Simulation summary

When an excess oxygen atom in a-Ru72B28 (averaged over cells, excluding ZPE) is calculated with r2SCAN meta-GGA (remark: not checked against measurements; an unconverged hop may be higher; leaves out a cell with no converged saddle; for H in metallic glasses such barriers are mostly above the measured ones; a learned potential made the glass), the permeability activation energy E_Φ per atom referenced to ³O2(g) is 1.01 eV.

We ran RPBE on Ge at the coincidence interface of Mo(110) with Ti-terminated TiN(111) (one solute atom per 0.98 nm², matched at 14:13 surface cells, rotated by 0.8°, TiN strained by 0.2% and -2.7%) (remark: the same calculation in r2SCAN missed its lab check; an idealized interface, with no sites tried inside the TiN) and found that its Rice-Wang strengthening energy per solute atom (positive = strengthening, negative = embrittling), solute remaining on the TiN surface is -0.43 eV.

When N on O's site next to interstitial Cu in α-Al2O3 (space group R-3c) (charge +1, spin 1/2, about C1 symmetry, nucleus: O with 4 Al at 1.89 to 2.12 Å and 1 Cu at 2.04 Å, 2.04 Å from the atom with the most spin) is calculated with DD-PBE0 on HSE06 geometries, the a_iso(¹⁷O) is -15.7 MHz, the A_dip(¹⁷O) (A∥ = A_iso + 2A_dip) is -6.55 MHz, the ¹⁷O quadrupolar coupling constant C_Q is 2.32 MHz and the local spin population from Voronoi analysis is 0.029 electrons.

When a defect pair of substitutional barium on the hafnium site and substitutional tantalum on the hafnium site (Ba(Hf)–Ta(Hf)) in monoclinic hafnia (space group P21/c) (lowest formation energy configuration for each q) is calculated with HSE06 hybrid DFT (remark: the supercell may bias an open shell's anisotropy; not checked against measurements), the hydrostatic strain-induced shift in formation energy for charge state q = -2 at ΔV/V = -1.5%, with E_F at the valence band maximum is 340 meV, the hydrostatic strain-induced shift in formation energy for charge state q = -2 at ΔV/V = +1.5%, with E_F at the valence band maximum is -339 meV, the change in defect formation energy at -2% biaxial strain in the (001) plane for charge state -2, with the Fermi level at the VBM is 861 meV, the change in defect formation energy at +2% biaxial strain in the (001) plane for charge state -2, with the Fermi level at the VBM is -780 meV, the change in defect formation energy at -1% strain under uniaxial stress along [100], charge state -2, Fermi level at the VBM is 183 meV and the change in defect formation energy at +1% strain under uniaxial stress along [100], charge state -2, Fermi level at the VBM is -194 meV.

We ran HSE06 hybrid DFT on W on Al's site in InAlP2 (space group P-4m2) (with the pure elements as reservoirs) (remark: a hybrid suits this metal reservoir poorly; not checked against measurements) and found that its energy of defect formation with the Fermi level at the gap centre is 3.58 eV, its stable charge state q at midgap E_F is 1 e, its formation energy at the VBM for charge state +2 is 2.35 eV, its formation energy at the VBM for charge state +1 is 2.44 eV, its formation energy at the VBM for charge state 0 is 3.72 eV and its formation energy at the VBM for charge state -1 is 5.56 eV.

When diffusion of interstitial iodine in IrAl (space group Pm-3m) (I2 atmosphere at 1 bar, treated as a dilute solid solution with no compound precipitation) is calculated with r2SCAN+rVV10 + harmonic transition-state theory on rescaled r2SCAN geometries and vibrations (remark: not checked against measurements; the real crystal is probably full of vacancies, unlike this ideal one; the small cell strains the interstitial, raising its energy; the small cell strains the saddle, raising its energy), the log10 permeability in atoms/(m·s) at 100 °C is -192.6, the log10 permeability in atoms/(m·s) at 400 °C is -99.0 and the log10 permeability in atoms/(m·s) at 800 °C is -55.5.

We ran r2SCAN+rVV10 on the reaction AsH2C(CH3)3(g) → AsHC(CH3)3* + H* (dissociative adsorption; AsHC(CH3)3 goes to the In atom and H to the P atom) at two bonded surface atoms (bare In and bare P) on bare A face of InP(111) reconstructed with 2×2 periodicity (A = 1.80 nm² per surface cell) (remark: not checked against measurements) and found that its reactant adsorption energy (negative if bound) is -0.72 eV and its overall reaction energy, from the separated reactants to the product is -0.95 eV.

When a bilayer of α-In2Se3-type In2Te3 (fourfold side down) in AbBcA CaAbC stacking (stacking listed bottom to top, anions in uppercase) is calculated with rev-vdW-DF2 (remark: not checked against measurements; rough, as the gap is nearly or fully closed; a layer's own planes slip at some shifts, so it may keep its form only by symmetry), the valence band edge referenced to the upper vacuum level is -5.637 eV and the conduction-band minimum (CBM) measured from the upper-surface vacuum level is -5.607 eV.

When the transition state of sulfur in-diffusion at the (110) surface of tantalum (S areal density 1.6 × 10¹⁴ cm⁻², lowest-energy subsurface site no deeper than 2.15 Å ↔ lowest-energy site at 2.15–4.3 Å depth) is calculated with rev-vdW-DF2 (remark: the saddle leads to a state with a displaced host atom), the max. host atom displacement is 0.78 angstrom and the host deformation energy is 3.49 eV.

When the reaction ZnEt2 → ZnEt* + Et* (dissociative adsorption) on bare (001) surface of monoclinic WO3 (A = 1.08 nm² per surface cell) is calculated with RPBE//r2SCAN+rVV10 (remark: not checked against measurements; crowded by its periodic images), the reactant adsorption energy (negative if bound) is 0.57 eV.

When the first intermediate in the aqueous cleavage of the Si-H bond of SiH(OH)2-H by F⁻ (3 further explicit waters, etchant at 1 mol/L, associative path; at this point: adduct) is calculated with B3LYP-D4/C-PCM, the silicon–hydrogen separation along the bond to the leaving group is 1.489 angstrom, the new Si–F bond length is 1.779 angstrom and the angle θ between the newly formed bond and the bond to the leaving group (LG) is 88 °.

We ran PBEsol (partly with r2SCAN force constants) + T-matrix and Boltzmann transport on substitutional arsenic on the oxygen site (As(O)) in cubic indium(III) oxide (q = +3, As relaxed into a vacancy–As_i-like complex, phonon–electron scattering omitted, n_def = 1 × 10^20 cm^-3) (remark: the same calculation in r2SCAN missed its lab check on dopants that give free carriers; the defect's scattering is probably a little low) and found that its mean phonon-defect scattering rate τ⁻¹ at 0.5 THz from the force-constant perturbation V_K alone is 0.42 ns⁻¹, its mean phonon-defect scattering rate τ⁻¹ at 1 THz from the force-constant perturbation V_K alone is 11 ns⁻¹, its mean phonon-defect scattering rate τ⁻¹ at 1.5 THz from the force-constant perturbation V_K alone is 150 ns⁻¹, its mean phonon-defect scattering rate τ⁻¹ at 2 THz from the force-constant perturbation V_K alone is 150 ns⁻¹, its mean phonon-defect scattering rate τ⁻¹ at 3 THz from the force-constant perturbation V_K alone is 160 ns⁻¹ and its mean phonon-defect scattering rate τ⁻¹ at 4 THz from the force-constant perturbation V_K alone is 150 ns⁻¹.

We ran HSE06 ΔSCF on r2SCAN+rVV10 geometries on a surface Al atom (bonded to 3 N; 2.0 Å below the adsorbate-free surface's top heavy atom) beside intact adsorbed SiH2Cl2 on (0001)-oriented AlN with three-quarters of a monolayer of fluorine atoms, referenced to the topmost aluminum layer (surface concentration Γ = 1.00 nm⁻²) (remark: its lab check passed, but had no case like this; the slab has an unscreened polarization field; the slab's own field lowers the top's lines by roughly 0.55 eV against the substrate's; its calibration, in a metal, may not carry over; at best metastable, as a reacted form is lower; a bond of the surface opens) and found that its Al 2p3/2 core-level binding energy (CLBE, from the surface's pre-adsorption vacuum level, aligned to one measured peak) is 80.81 eV.

We ran harmonic transition-state theory on rev-vdW-DF2 on the reaction Ta(N(CH3)2)5(NH3)* → Ta(N(CH3)2)4(NH3)* + N(CH3)2* on N-terminated ε-TaN(10-11) (remark: this method missed its lab check on barriers) and found that its log10 of the forward rate coefficient in s⁻¹ at 200 °C is 12.6, its log10 of the forward rate coefficient in s⁻¹ at 300 °C is 12.6, its log10 of the forward rate coefficient in s⁻¹ at 400 °C is 12.6 and its log10 of the reverse rate constant in s⁻¹ at 300 °C, per site at unit coverages is -12.0.

We ran HSE06 on r2SCAN geometries on a Ga atom (bonded to 4 O; 1.78 Å from the defect) at an O vacancy (charge +2; the missing O was bonded to 3 Ga; nearest metals Ga at 1.8 Å, Ga at 1.8 Å, Ga at 2.3 Å, Zn at 3.3 Å and Zn at 3.4 Å) in Ga-Zn-O in the amorphous phase (Ga:Zn at. ratio 1:1) (remark: such values missed their lab check; a learned potential made the glass; includes a lasting rearrangement of the glass) and found that its gallium-71 quadrupolar coupling C_Q is 10.5 MHz.

When the gas-phase silylation Hf(N(CH3)2)4 + SiH2Cl2 → Hf(N(CH3)2)3(SiHCl2) + HN(CH3)2 is calculated with ωB97M-V//ωB97X-D3(BJ) (remark: not checked against measurements; part of the path wasn't followed, so the barrier may be higher), the enthalpy change at 298 K from the separated reactants to the singlet activated complex of step 1 of 2 is 66.0 kJ mol⁻¹.

We ran HSE06-D3(BJ)//r2SCAN+rVV10 on the reaction O-H* + SiHMe3 → O-SiMe3* + H2 (first ligand exchange) on α-cristobalite SiO2(101) surface with 4.9 single silanol groups/nm² (in-plane supercell area of 1.63 nm²) and found that its vacuum-aligned lowest empty level of the slab after reaction and purge of any gaseous product is -1.19 eV.

When randomly placed Ti atoms on Al sites in Al (space group Fm-3m) (12.0 per 100 lattice sites, atoms at rest, averaged over directions) is calculated with r2SCAN + Kubo-Greenwood on PBEsol geometries, the residual electrical resistivity is 67.8 uOhm cm and the residual resistivity per unit defect concentration is 5.6 μΩ cm per % of sites.

We ran HSE06 hybrid DFT on a defect pair of substitutional carbon on the boron site and hydrogen at an interstitial site (C(B)–H(i)) in hexagonal boron nitride (at the measured lattice, charge +1, spin 1/2, about C3v symmetry, nucleus: C with 1 H at 1.20 Å and 3 N at 1.43 Å, part of the defect, 1.2 Å from the atom with the most spin) (remark: this charge is never the stable one) and found that its ¹³C isotropic hyperfine parameter a_iso is -4.93 MHz, its dipolar part of the ¹³C hyperfine interaction, (A∥ − A_iso)/2 is 15.1 MHz, its local spin population from Voronoi analysis is 0.047 electrons, its spin-up minus spin-down s occupation in the atom's PAW sphere is 0.001 electrons and its site-projected net spin of p character (PAW sphere) is 0.056 electrons.

When CH3NCH2 adsorbed on the Si-terminated TaSi2(10-12) surface precovered with 11.8 Si atoms/nm² (in-plane cell area 1.53 nm²) is calculated with RPBE//rev-vdW-DF2 (remark: the same calculation in rev-vdW-DF2 missed its lab check on clean surfaces), the adsorption energy, with more negative values meaning stronger binding is -1.29 eV and the adsorption energy penalty vs. the clean surface (positive = weaker binding) is -0.34 eV.

When the reaction SiH2Cl2* → SiHCl2* + H* on Si-terminated Mo3Si(110) precovered with 3.0 CO per nm² (1.35 nm² cell) is calculated with rev-vdW-DF2 (remark: this method missed its lab check on clean surfaces' barriers; an adsorbed state may be short-lived; it may split as it lands; the top lies below the separated reactants or products), the energy barrier for the surface reaction from the adsorbed initial state is 0.12 eV.

We ran HISS on regular Al–O bond, near-interface, Al2O3 on In0.5Ga0.5As(001) with As termination (1.0 Å into the amorphous Al2O3 from interface 1, the upper As-terminated (001) face of In0.5Ga0.5As against Al2O3, total charge 0, reaction: Al-O + HCl → Al-Cl + H-O) (remark: one path at one site in one model; the bonds that change differ from those named; an end point may not be fully relaxed; the path dips below its start; not checked against measurements) and found that its energy of the final state relative to the initial state is -0.54 eV.

We ran r2SCAN+rVV10 on a surface Ga atom (bonded to 4 N, and to Al of the adsorbate; 1.1 Å below the adsorbate-free surface's top heavy atom) beside reacted AlMe2(OiPr) (split into C4H10AlO (on Ga and N) and CH3 (on Ga)) on clean (10-10)-oriented GaN surface (surface concentration Γ = 1.01 nm⁻²) (remark: other products may be lower) and found that its minimum Ga–N bond length is 1.87 angstrom, its max. Ga-N bond distance is 1.98 angstrom and its Ga–Al bond length to the adsorbate is 2.53 angstrom.

When Re on Si's site in beta-Si3N4 (space group P63/m) is calculated with r2SCAN meta-GGA, the Bader charge of the Re atom in charge state -3 is 1.02 e.